Simulation summary

Q: What does RPA@r2SCAN give for MoIrGeSi (space group P4mm)?
A: The formation energy is -0.10 eV/atom.

Q: What does DFT (PBEsol) give for ZnHfO₃ (space group R3c)?
A: The formation energy is -2.65 eV/atom.

Task: estimate the hybrid DFT (HSE06) result for TaMo (space group Cmme).
Answer: formation energy -0.08 eV/atom

Q: What does WC give for Sr2CN2Cl2 (space group C2/m) (remark: doubtful: it includes the strain energy of another functional's geometry)?
A: The formation energy is -1.65 eV/atom.

Task: estimate the r2SCAN+D4 result for BiSO (space group I4/mmm).
Answer: formation energy -0.95 eV/atom

Task: estimate the DFT (r2SCAN) result for AuCu₂Zn (space group Pmmm).
Answer: formation energy -0.09 eV/atom

Q: What does SevenNet-l3i5 (machine-learned potential) give for NbTa₅ (space group Cmmm)?
A: The formation energy is 0.00 eV/atom.

Task: estimate the PET-MAD-S 1.6 (machine-learned potential) result for Cu₃VS₃Se (space group R3m).
Answer: formation energy -0.70 eV/atom